Simulation summary

rearranged amorphous Si3N4 with F and NH, one impact of a neutral 5 eV H atom, polar angle 0°, aim 0.1 Å from highest Si, trajectory clearing F at 0.6 Å above the top by 0.69 Å and Si at 0.8 Å below the top by 0.10 Å, T_slab = 0 K, at F_max on the projectile by r2SCAN molecular dynamics (remark: one trajectory, not a mean; a learned potential made the glass) → force on the projectile 8.8 eV/Å, distance from the projectile to the nearest F atom 0.93 Å, depth of the projectile (below the host's highest atom, negative above it) -0.52 Å
monolayer of WS2, one impact of a neutral 5 eV Cl atom, incident along the normal, on a line that passes 0.49 Å from S at the top and 1.42 Å from W 1.6 Å below the top, slab at 0 K, at the moment of the greatest force on the projectile by r2SCAN molecular dynamics (remark: one trajectory, not a mean) → force on the projectile 12.5 eV/Å, distance from the projectile to the nearest S atom 1.72 Å, depth of the projectile (below the host's highest atom, negative above it) -1.46 Å, kinetic energy of the projectile 1.35 eV
unpassivated a-InGaZnO4, one impact of a neutral 15 eV Ar atom, perpendicular impact, aimed 0.86 Å laterally from an O atom 2.0 Å beneath the top and 1.02 Å from a Zn atom 2.0 Å beneath the top, 0 K slab, at the instant of greatest force on the projectile by r2SCAN molecular dynamics (remark: one trajectory, not a mean; a learned potential made the glass) → force on the projectile 27.1 eV/Å, distance from the projectile to the nearest Zn atom 1.66 Å, depth of the projectile (below the host's highest atom, negative above it) 0.79 Å
α-quartz SiO2(0001), geminal silanol density 9.7 nm⁻², loaded with 2.8 nm⁻² HF, one impact of a neutral 50 eV Ar atom, incident along the normal, on a line that passes 1.49 Å from H 2.4 Å above the top and 1.65 Å from O 1.6 Å above the top, slab at 0 K, at the moment of the greatest force on the projectile by r2SCAN molecular dynamics (remark: one trajectory, not a mean) → force on the projectile 38.3 eV/Å, distance from the projectile to the nearest O atom 1.47 Å, depth of the projectile (below the host's highest atom, negative above it) -0.86 Å